First-principles data

Crystal; Method; Remark; Step-edge crossing barrier for a downward hop, referenced to the adatom at the upper edge [eV]
Mo adatom at a close-packed step on Mo(110) with Ni at alternate step-edge sites; PBEsol; "the same calculation in r2SCAN+rVV10 missed its lab check on barriers; the adatom is metastable, as it's lower once it enters or rearranges the surface; a lower route may have been missed; the added element's arrangement is assumed"; 1.232